First-principles data

According to r²SCAN, monoclinic ordered CoSbTe0.5S0.5 [P21, No. 4] has an energy of mixing from CoSbS and CoSbTe in the P21/c structure of 65.40 meV/atom.